Calculated properties

r2SCAN with HSE06 band edges predicts that a substitutional Sb impurity at the Cu site (Sb_Cu) in cuprite (Cu2O) has a zero-phonon line for hole capture in charge state 0 of 1.05 eV, a relaxation energy for hole capture in charge state 0 of 0.07 eV and an emission bandwidth at room temperature for hole capture by a center of charge 0 of 0.14 eV.

rev-vdW-DF2 predicts that a bilayer of WSSe (S-W-Se from the bottom) on MoSSe (Se-Mo-S from the bottom) in AbA CbC stacking (sites lettered from the bottom, anions in capitals, strained to a common lattice) (remark: not checked against measurements; sensitive to the choice of valence shells) has a total energy relative to the AbA BaB configuration of 10.42 meV per unit cell and a distance from the top atomic plane of the lower layer to the bottom atomic plane of the upper layer of 3.033 angstrom.

a collision-limit estimate on r2SCAN-D4//PBE0-D3(BJ) gives the gas-phase reaction PCl2(OH) → PCl2 + OH (remark: not checked against measurements) an upper-limit estimate of log10(k∞ / s⁻¹) at T = 200 °C of -24.8, an upper-limit estimate of log10(k∞ / s⁻¹) at T = 300 °C of -17.3 and an upper-limit estimate of log10(k∞ / s⁻¹) at T = 400 °C of -12.1.

r2SCAN+rVV10 predicts that GeH4 adsorbed on α-cristobalite SiO2(101) with 4.9 single silanols per nm² (coverage 0.61 per nm², intact) has an E_def(surface) of 0.01 eV, a molecular deformation energy on adsorption of 0.00 eV, an interaction energy (E_int) of the distorted fragments, adsorbate and surface of -0.23 eV, a nonlocal vdW term of the adsorption energy of -0.13 eV, a ΔZPE of adsorption of 0.03 eV and a highest harmonic wavenumber of the adsorbate of 2190 cm⁻¹.

PBE0-D3(BJ)//ωB97X-D3(BJ) gives gaseous CCl2Br2 (name: dibromodichloromethane) (remark: not checked against measurements; the ion is at best metastable) an IP_ad (cation rearranges during geometry optimization) of 9.96 eV.

rev-vdW-DF2 on r2SCAN+rVV10 geometries predicts that the reaction Si-N + H2 → Si-H + H-N of one molecule with one Si-N bond in amorphous SiOCN network in which 11% of the atoms are hydrogen (simulation cell Si40O40N18C10H14) (at one 1.73 Å bond picked as typical, with the attacked Si bonded to 2 O, 1 N and 1 C, and the leaving N to 3 Si at angles of 116° and 118° to the bond) (remark: the same calculation in r2SCAN+rVV10 missed its lab check on reaction energies; the glass is a bond-switching model; the attacked bond doesn't fully break) has a ΔEr with respect to the isolated gas molecule and the empty glass host (exothermic if < 0) of 1.69 eV.

LDA predicts that perovskite SrTiO3 with 1 Ga for Ti and 1 Ta for Ti in 4 formula units (lowest arrangement found, stress-free, space group P4/m, pseudocubic axes a ≤ b ≤ c, single domain at 0 K and fixed strain) (remark: the same calculation in r2SCAN+rVV10 missed its lab check; functionals disagree on whether it's polar; omits the quantum motion that keeps real SrTiO3 non-polar) has an avg. static dielectric constant κ of 234, a static dielectric tensor component εaa of 70.9, a static permittivity εb of 70.9 and an εc(0) of 560.

harmonic transition-state theory on RPBE//rev-vdW-DF2 gives the reaction cyclo[C(CHC)CCCHCHCH]* + O* → cyclo[C(CC)CCCHCHCH]* + OH* on Mo(321) a log10 k_fwd (s⁻¹ per site, unit coverages) at 200 °C of -4.5, a log10 k_fwd (s⁻¹ per site, unit coverages) at 300 °C of -1.3, a log10 k_fwd (s⁻¹ per site, unit coverages) at 400 °C of 0.8 and a base-10 logarithm of the per-site reverse rate constant in s⁻¹ at 300 °C and unit coverages of 2.6.

rev-vdW-DF2 predicts that CH3CHCH* → CH2CHCH* + H* on the Si/Ti-terminated C54-TiSi2(131) surface (lattice parameters a < b < c) has a dTS(C-H), breaking bond of 1.67 angstrom, a TS imaginary mode frequency with a frozen slab (absolute value) of 721 cm⁻¹, a net Bader charge of the adsorbate at the transition state of -1.47 e and a zero-point energy correction to the forward activation energy of -0.11 eV.

ωB97M-V/C-PCM//B3LYP-D4 predicts that the aqueous cleavage of the Si-O bond of Si(OH)3-OAl(OH)3⁻ (a cluster model of a silicate of Al) by OH⁻ (3 further explicit waters, etchant at 1 mol/L, associative path) (remark: this method missed its lab check; continuum solvation is poor at so high a charge; includes the metal's uptake of water; the metal may hold too few waters; forms with a further bridge, which can be much lower, were left out) has a ΔGRC relative to isolated reactants (T = 25 °C) of 1.9 kJ mol⁻¹, a free energy of the Si–O bond-forming transition state TS1 relative to the isolated reactants at 25 °C of 53.6 kJ mol⁻¹, a relative free energy ΔG of the adduct IM1 at 25 °C (separated reactants taken as zero) of 45.5 kJ mol⁻¹, a free energy of intermediate 2 (an adduct) with respect to the isolated reactants at 25 °C of 72.0 kJ mol⁻¹ and a Gibbs energy ΔG of the post-reactive complex relative to the reactants at infinite separation (25 °C) of 17.6 kJ mol⁻¹.

r2SCAN + SOC + Boltzmann transport with a constant mean free path gives Sn3Zr5P (P6_3/mcm) (r2SCAN structure) (remark: the same calculation in r2SCAN missed its lab check) a Hall carrier concentration nH at 295 K (from the magnitude of the mean RH) of 1.00 ×10²² cm⁻³ and a μH/λ at 295 K (mean free path λ in nm) of 2.44 cm²/Vs.

ωB97M-V//ωB97X-D3(BJ) gives gaseous SiBrI3 (name: bromotriiodosilane) an I 5p AO contribution to the excess-electron MO (optimized anion) of 52 %, a Si 3s AO contribution to the excess-electron MO (optimized anion) of 28 %, a Si 3p AO contribution to the excess-electron MO (optimized anion) of 11 %, a Br 4p AO contribution to the excess-electron MO (optimized anion) of 4 % and a r_rms of the extra electron's orbital in the relaxed anion of 2.7 angstrom.

ωB97M-V//ωB97X-D3(BJ) gives the gas-phase dissociation Al(tBu)Cl2⁺ → AlCl2⁺ + tBu (remark: not checked against measurements) a 0 K dissociation energy of 2.16 eV.

r2SCAN+rVV10//rev-vdW-DF2 gives the reaction CNH2* → CNH* + H* on Ni/Si-terminated NiSi(010) (axes b < a < c) (remark: the same calculation in rev-vdW-DF2 missed its lab check) a reaction barrier measured from the adsorbed reactant of 1.18 eV.

r2SCAN + SOC + Boltzmann transport with a constant mean free path gives Al2Zn2La (I4/mmm) (r2SCAN structure) (remark: the same calculation in r2SCAN missed its lab check) a Hall carrier concentration nH at 295 K (from the magnitude of the mean RH) of 1.15 ×10²² cm⁻³ and a μH/λ at 295 K (mean free path λ in nm) of 3.15 cm²/Vs.

HSE gives nitrogen incorporated in place of oxygen in an amorphous InGaZnO4 network quenched at 3 kelvin per picosecond (at an O site originally bonded to Ga at 1.89 Å, Ga at 1.89 Å, Ga at 1.92 Å, Fermi level at the conduction band minimum, against ½N2 and ½O2) (remark: a learned potential made the glass; not checked against measurements, and a related check on crystals missed; one site in one model) a defect formation energy E^f[X^q] for q = -1 of 3.51 eV.